Computed values

compound & symmetry & system & theory & remark & result \\
\hline
AgMnO2 & C2/m & - & r²SCAN+rVV10 & not the ground state & largest local spin magnetic moment μ_spin 3.465 μB \\
Ta2FeB2 & P4/mbm & C substituting for B, 1 in 12 & r2SCAN & - & substitutional energy 1.1 eV \\
AgHg₃SbO₆ & #167 & - & HSE06 & - & theoretical VBM–CBM gap 2.0 eV \\
Ca₃Au₈Sn₃ & #2 & - & HSE06 & - & density of states N(E) averaged over approximately EF ± 0.4 eV 0.328 states/eV per atom \\
Ti3PdNi2 & P4/mmm & - & r2SCAN & - & E_f -0.4 eV atom⁻¹ \\
CaF2-type NiSi₂ & - & - & MACE-MPA-0 (machine-learned potential) & - & bulk modulus B0 164 GPa \\
B₃N₂As & #156 & neutral B-on-As antisite (site 1 of 2), pure-element reservoirs, 48-atom supercell & PBEsol & - & formation energy -3.2 eV \\
L12 FePd₃ & - & Ru-for-Fe substitution, substituted fraction x = 1/8 & HSE06 & - & density of states N(E) averaged over approximately EF ± 0.4 eV 0.378 states/eV per atom; spin polarization near the Fermi level -30.16 %; largest local spin magnetic moment μ_spin 3.823 μB \\
Cu3Au-type TaIr₃ & - & - & PBEsol & - & bulk modulus B0 359 GPa \\
Hf₄Ni₃P₈ & #115 & Se-for-P substitution (site 3 of 4), doped with 6.25% selenium & HSE06 & - & density of states N(E) averaged over approximately EF ± 0.4 eV 0.261 states/eV per atom \\
In3Al2P5 & Cm & (010) surface, 6.1 Å film & HSE06 & - & surface energy 0.8 J m-2 \\
PdAgS₄ & #13 & neutral S-on-Pd antisite, simulation box of 24 atoms & HISS & doubtful: the cell's symmetry or starting geometry may have kept it from a lower structure & density of states N(E) averaged over approximately EF ± 0.4 eV 0.386 states/eV per atom \\
(112̄0)-oriented Cr₂ZnC surface & #166 & 7.0 Å thick & PBEsol & - & density of states N(E) averaged over approximately EF ± 0.2 eV 0.847 states/eV per atom; spin polarization near the Fermi level 25.60 %; largest local spin magnetic moment μ_spin 2.313 μB \\
Sc8S4AsSe7 & C2 & far pair & PBEsol & doubtful: the cell, or its vacuum, may be too small for this result & defect–defect interaction energy (negative if attractive) -0.108 eV \\
Y₄RuCu₂Zn & #166 & - & PBEsol & - & bulk modulus B0 84 GPa \\
SrCa₂YSe₄ & #10 & neutral Y-on-Ca antisite (site 1 of 2), pure-element reservoirs, 32-atom supercell & r2SCAN & - & formation energy 0.7 eV \\